First-principles data

3C-SiC (space group F-43m), Si on C's site, 3C polytype, charge +1, spin 1/2, about Cs symmetry, nucleus: Si with 3 C at 1.85 Å and 1 Si at 2.24 Å, 2.24 Å from the atom with the most spin by r²SCAN on HSE06 geometries -> net unpaired spin inside the atomic Voronoi polyhedron 0.117 electrons
baddeleyite-type HfO2, N–In complex (N_O–In_Hf), charge -1, spin 1/2, on the O site with 3 Hf at a mean 2.08 Å, about C1 symmetry, nucleus: Hf with 6 O at 2.04 to 2.23 Å and 1 N at 2.10 Å, 2.1 Å from the atom with the most spin by r²SCAN on HSE06 geometries (remark: this charge is never the stable one) -> net unpaired spin inside the atomic Voronoi polyhedron -0.002 electrons